First-principles data

- BPSG with an atomic ratio B:P:Si = 3:2:14 (modeled as Si28B6P4O75), reaction B-O + CH3OH → B-OCH3 + H-O of one molecule with one B-O bond, single B–O bond (1.38 Å) selected for a low-lying transition state, with the B under attack coordinated by 3 O and the leaving O coordinated by 1 B + 1 Si, angle to the bond 127°, reactant complex (molecule adjacent, unreacted): r²SCAN+rVV10 (remark: the glass is a bond-switching model) Bader charge on B at the site of attack 2.42 e, Bader charge of the leaving oxygen -1.64 e, Bader charge of the oxygen from the molecule -1.19 e, transferred-H Bader charge 0.63 e